CaNi₄As₂ (calcium nickel arsenide) (space group P4₂/mnm, no. 136) was studied in r²SCAN+rVV10, where its net spin moment equals 0.00 Bohr magnetons per atom.